Simulation summary

## InNi3 in No. 221, gallium-on-indium substitution, 1 out of 8
HSE06 results
average DOS within approximately ±0.4 eV of the Fermi level: 0.322 states/eV per atom
electron spin polarization in an energy window around E_F: -16.89 %
total spin magnetic moment of the cell: 11.28 μ_B
highest spin moment of any atom: 0.601 μ_B

## NiRb2Sb2, (100) surface slab, ~7 Å thick, indexed on the ordered crystal's axes, outermost Sb replaced by As
HSE06 results
VBM depth below vacuum: 2.45 eV

## Pb4Se2SnTe3 in No. 12, (010) slab, 4.4 Å thick film
r2SCAN results
electron affinity (EA): 3.44 eV

## Si4TiV in No. 12
r2SCAN results
length of lattice vector a: 13.21 Å
unit-cell parameter b: 3.460 Å
c: 7.086 Å

## Tl2CdGeSe4 in I-42m
PBEsol results
elastic stiffness constant C33: 74.73 GPa
elastic stiffness constant C44: 10.00 GPa
ν_H: 0.322
polycrystalline longitudinal sound velocity: 2.548 km/s
v_t (polycrystal): 1.305 km/s
θ_D from elastic constants: 146.4 K

## Ag3In2Sn2 in C2/m
PET-MAD-S 1.6 (machine-learned potential) results
remark: without LO-TO splitting
highest phonon wavenumber at q = 0 (without LO–TO splitting): 149 cm⁻¹

## MgBeZn2Te4 in P3m1, neutral Be-on-Zn antisite (site 1 of 2), 32-atom cell, from the pure elements
r²SCAN+SOC results
remark: doubtful: it includes the strain energy of another functional's geometry
E_f: 0.34 eV

## La4PdAg3 in P4/mmm, Au substituting for Ag (14-fold site), 1 in 12
r²SCAN+D3(BJ)-ATM+SOC results
average DOS within approximately ±0.4 eV of the Fermi level: 0.896 states/eV per atom

## Rh2Y2Zn in No. 71
PET-OMat-S (machine-learned potential) results
enthalpy of formation: -0.78 eV atom⁻¹

## C4NbTa4 in No. 87, (001) slab, 4.4 Å thick film
PBEsol+DMFT results
largest paramagnetic-state d-shell local moment at long times: 0.133 μ_B
max. instantaneous d moment: 1.695 μ_B
quasiparticle mass renormalisation: 1.028

## CuAg6Pd5Sn4 in Fmm2
HSE06 results
average DOS within approximately ±0.4 eV of the Fermi level: 0.290 states/eV per atom

## Hf3In4 in No. 127, (110) slab, 14.3 Å thick film
r2SCAN results
average DOS within approximately ±0.2 eV of the Fermi level: 0.713 states/eV per atom

## ScPdCu in Cmcm
r²SCAN+D3(BJ)-ATM results
average DOS within approximately ±0.2 eV of the Fermi level: 0.675 states/eV per atom

## Mg3HgTe3Se in R3m
PBEsol results
enthalpy of formation: -0.71 eV atom⁻¹

## AgCaSe4SrY in No. 10
vdW-DF results
reciprocal of the direction-averaged inverse hole effective mass: 0.613 m_e

## MoNbV2 in No. 123, (110) slab, 4.3 Å thick film
HSE12 results
remark: doubtful: it includes the strain energy of another functional's geometry
surface energy: 2.75 J m⁻²

## Nb3Ni2 in No. 139, (110) slab, 4.5 Å thick film
HSE06 results
average DOS within approximately ±0.2 eV of the Fermi level: 0.728 states/eV per atom

## Ag2LaSn in No. 194, lead-on-tin substitution, 1 out of 8
MACE-MPA-0 (machine-learned potential) results
ΔE_sub: 0.48 eV

## CTi2 in No. 141
HSE06 results
average DOS within approximately ±0.4 eV of the Fermi level: 0.333 states/eV per atom

## MoReS3Te in No. 6, nanosheet, 3-layer slab
r2SCAN results
remark: doubtful: the cells may differ in a second way, such as a distortion that only some of them made, so their differences needn't come from the stated change
average DOS within approximately ±0.2 eV of the Fermi level: 0.592 states/eV per atom

## InSe4Sn2 in No. 122, (110) slab, 10.4 Å thick film
r2SCAN results
surface energy: 0.37 J m⁻²

## BaPbTi2O6 in Pmm2
HISS results
reciprocal of the direction-averaged inverse hole effective mass: 0.591 m_e

## N8NbTi7 in No. 166
MS-PBEl results
remark: doubtful: it includes the strain energy of another functional's geometry
enthalpy of formation: -1.58 eV atom⁻¹

## Ir3Mn in No. 221
PBEsol results
average DOS within approximately ±0.4 eV of the Fermi level: 0.957 states/eV per atom
electron spin polarization in an energy window around E_F: 35.34 %
highest spin moment of any atom: 2.345 μ_B